DFT results

NaLiBe2Sb2 in P4mm
functional: PBEsol+D3(BJ)
remark: doubtful: it includes the strain energy of another functional's geometry
energy of mixing from NaBeSb and LiBeSb in the P4/nmm structure: 34.43 meV/atom

rhombohedral Ta5Nb2Ni6 in R-3m, No. 166
functional: DFT-PBEsol
lowest optical phonon at the zone centre (negative if imaginary): 81.66 cm⁻¹

orthorhombic LaCrS3 (010) in Pnma, No. 62, 7.5 Å slab
functional: DFT-HSE06
mean distance to the nearest neighbour: 2.416 Å
distance between the film's outermost nuclei: 7.077 Å
shortest distance between two atoms: 2.282 Å

tetragonal TiPd8 in I4/mmm, No. 139
functional: MACE-MPA-0 (machine-learned potential)
shear modulus (Hill average): 58.08 GPa
Young's modulus (Hill average): 155.8 GPa
elastic constant C11: 255.9 GPa
elastic constant C12: 91.53 GPa
elastic constant C13: 144.0 GPa
elastic constant C33: 200.2 GPa

zinc-blende aluminium arsenide in F-43m, No. 216, Fe substitutional on Al, substituted fraction x = 1/27
functional: r2SCAN+rVV10
substitution energy: 2.1 eV

monoclinic RuPS (100) in P2_1/c, No. 14, 10.7 Å slab
functional: DFT-HSE06
mean distance to the nearest neighbour: 2.212 Å
distance between the film's outermost nuclei: 8.673 Å
shortest distance between two atoms: 2.179 Å

MgIrZn in I4mm, (110) surface, 17.8 Å film
functional: DFT-r2SCAN
surface energy: 1.6 J/m²

tetragonal AuTlS2 in P4/mbm, No. 127, Ga substitutional on Tl, substituted fraction x = 1/8
functional: LC-ωPBE
calculated widest gap near the Fermi level: 4.784 eV
calculated gap between filled and empty levels: 4.784 eV

trigonal Mn2NiO8 in P-3, No. 147, two-dimensional (2D) nanosheet, 1 layer thick
functional: LDA+U
net moment: 0.2 μB per atom

orthorhombic NbPtAu in Cmcm, No. 63
functional: DFT-PBEsol
elastic Debye temperature: 306.3 K

CaBe2Ge2-type ThCo2P2, Sb substitutional on P (4-fold site), substituted fraction x = 1/12
functional: r2SCAN+rVV10
remark: doubtful: it includes the strain energy of another functional's geometry
substitution energy: 2.5 eV

tetragonal IrAl3 in P4_2/mnm, No. 136, Pt substitutional on Ir, substituted fraction x = 1/8
functional: DFT-r2SCAN
lattice constant a: 6.570 Å
lattice constant c: 6.364 Å
mean distance from the doped site to its 9 nearest neighbours: 2.585 Å
change in volume per atom: 0.204 %

HfZr4C5 in I4/mmm
functional: DFT-r2SCAN
energy of formation: -1.1 eV per atom

monoclinic calcium monoaluminate in P2_1/m, No. 11, Zr substitutional on Al (site 2 of 2), substituted fraction x = 1/8
functional: DD-PBE0
calculated widest gap near the Fermi level: 5.152 eV
calculated gap between filled and empty levels: 2.490 eV
net spin moment of the cell: 1 μB

Sc2CoIn in P4/mmm, (110) surface, 8.9 Å film
functional: vdW-DF2
remark: doubtful: it includes the strain energy of another functional's geometry
surface energy: 1.0 J/m²

tetragonal FePd2Cu (100) in I4/mmm, No. 139, 5.8 Å slab
functional: DFT-r2SCAN
calculated band gap: 0.0 eV

MnPtGe in P-6m2
functional: MACE-MPA-0 (machine-learned potential)
elastic constant C44: 35.39 GPa
Poisson's ratio (Hill average): 0.371
longitudinal speed of sound in a polycrystal: 3.996 km/s
transverse speed of sound in a polycrystal: 1.808 km/s
elastic Debye temperature: 243.5 K

cubic ScPdCuSn in F-43m, No. 216
functional: DFT-PBEsol
remark: without LO-TO splitting
top optical phonon: 220 cm⁻¹

tetragonal La2AsSe in I4_1/amd, No. 141
functional: DFT (LDA)
density of states within about 0.4 eV of the Fermi level: 0.373 states/eV per atom

Rb4SeTe in R-3m, neutral Rb vacancy (4-fold site), 24-atom cell
functional: DFT-r2SCAN
net spin moment of the cell: 1 μB
largest spin moment on one atom: 0.126 μB

fluorite protactinium(IV) oxide (311), 8.1 Å slab
functional: DFT-HSE06
density of states within about 0.2 eV of the Fermi level: 0.505 states/eV per atom

monoclinic V3Se3S in Cm, No. 8
functional: DFT-PBEsol
remark: doubtful: it relaxed to a cell whose proportions differ from the given one's by over 8%
volume: 17 Å³ per atom

orthorhombic SrPd2SnAs in Fmm2, No. 42
functional: PBEsol+DMFT
largest lasting moment of a d shell in the paramagnet: 0.015 μB
largest instantaneous moment of a d shell: 0.670 μB
mass enhancement of the quasiparticles: 1.013

monoclinic Ga6N3P2As in Pm, No. 6, B substitutional on Ga (site 4 of 6), substituted fraction x = 1/12
functional: DFT-r2SCAN
density of states within about 0.4 eV of the Fermi level: 0.029 states/eV per atom